Simulation summary

When Cd substituting for V in D022 VAl3 [I4/mmm] (1 in 9) is calculated with r2SCAN meta-GGA, the substitution energy E_sub is 3.25 eV. When a Re atom occupying a Sn lattice site in ilmenite-type calcium tin oxide (site fraction 1/8) is calculated with DFT-LDA (remark: doubtful: it includes the strain energy of another functional's geometry), the substitution energy E_sub is 2.39 eV. When Pb substituting for Al in KAg2AlF6 [R-3] (1 in 4) is calculated with PET-OMat-S (machine-learned potential), the substitution energy E_sub is 6.13 eV. When Sn substituting for Nb in NbPO5 [P4/nmm] (1 in 4) is calculated with r2SCAN meta-GGA, the substitution energy E_sub is 6.78 eV. When a cadmium dopant on a gallium site (Cd_Ga) (site 3 of 4) in Ga8Ni4Ca [C2/m] (1 in every 16 substituted) is calculated with N12 (remark: doubtful: it includes the strain energy of another functional's geometry), the substitution energy E_sub is 0.96 eV. We ran BEEF-vdW on Au substituting for Pd (4-fold site) in Pd7BiAs2 [Fmmm] (1 in 21) (remark: doubtful: it includes the strain energy of another functional's geometry) and found that its substitution energy E_sub is 1.04 eV. We ran GAM on a tin dopant on a germanium site (Sn_Ge) in β-molybdenum digermanide (1 in every 18 substituted) (remark: doubtful: it includes the strain energy of another functional's geometry) and found that its substitution energy E_sub is 0.99 eV. When a gallium dopant on an indium site (Ga_In) (site 3 of 5) in AlIn5N5As [P1] (1 in every 10 substituted) is calculated with HSE06 hybrid DFT (remark: doubtful: it includes the strain energy of another functional's geometry), the substitution energy E_sub is -0.21 eV. When an aluminum dopant on a zinc site (Al_Zn) (next to 4 Ca and 4 Sr) in ordered Sr0.5Ca1.5Zn [P4mm] (1 in every 8 substituted) is calculated with r2SCAN meta-GGA, the substitution energy E_sub is 0.11 eV. When a tungsten dopant on a molybdenum site (W_Mo) in MoSnO4 [I41md] (1 in every 4 substituted) is calculated with HSE06 hybrid DFT (remark: not the ground state; doubtful: it includes the strain energy of another functional's geometry), the substitution energy E_sub is -0.02 eV. We ran PET-OMAD-S (machine-learned potential) on a germanium dopant on a tungsten site (Ge_W) in ditungsten boride [I4/mcm] (1 in every 16 substituted) and found that its substitution energy E_sub is 1.98 eV. We ran BEEF-vdW on a bromine dopant on a selenium site (Br_Se) (next to 3 Hf) in ZrHf2S4Se2 [P3m1] (1 in every 8 substituted) (remark: doubtful: it includes the strain energy of another functional's geometry) and found that its substitution energy E_sub is -0.01 eV.